Rh<sub>2</sub>HfLa (space group P4/mmm), (110) face, 6.9 Å film | DFT (PBEsol) | electron work function: 3.33 eV
ZrCoSi3 (space group Cmmm), (100) surface, 5.7 Å film | DFT (LDA) | electron work function: 4.91 eV
VZrGe (space group I4/mmm), (001) face, 14.4 Å film | vdW-DF-C09 | electron work function: 2.69 eV
Ga<sub>2</sub>PtLa, slab cut parallel to the (001) plane, about 9 Å thick (on the ordered crystal's own axes), with Al for the outermost Ga | DFT (r2SCAN) | electron work function: 3.98 eV
Hf4GaSnN2 (space group P-6m2), (11-20) surface, 8.0 Å film | HSE12s | electron work function: 3.44 eV
columbium, slab cut parallel to the (001) plane, about 14 Å thick | DFT (LDA) | electron work function: 4.76 eV
Sn<sub>2</sub>AgRh<sub>2</sub>, slab cut parallel to the (100) plane, about 11 Å thick (on the ordered crystal's own axes), with Pd for the outermost Rh | DFT (LDA) | electron work function: 4.87 eV
NbHf<sub>3</sub>C<sub>2</sub>Si<sub>2</sub> (space group P3m1), (11-20) face, 4.8 Å film | TM | electron work function: 3.40 eV
V<sub>2</sub>HfB<sub>6</sub> (space group P6/mmm), (10-10) face, 13.7 Å film | mBEEF | electron work function: 5.45 eV
Cu<sub>2</sub>AgCa<sub>2</sub> (space group C2/c), (100) face, 14.2 Å film | AM05 | electron work function: 1.91 eV
molybdenum digermanide (space group P6<sub>2</sub>22), (0001) face, 9.0 Å film | hybrid DFT (HSE06) | electron work function: 4.18 eV
Mo<sub>2</sub>Y<sub>2</sub>Ge<sub>2</sub>C, slab cut parallel to the (100) plane, about 9 Å thick (on the ordered crystal's own axes), with Cr for the outermost Mo | BEEF-vdW | electron work function: 3.78 eV